{"compound": "C7Sc6Ta2", "space_group": "Fm-3m", "method": "LDA", "heat of formation [eV atom⁻¹]": -0.66}
{"compound": "AlC23NSi23", "space_group": "Pm", "method": "r2SCAN", "heat of formation [eV atom⁻¹]": -0.32}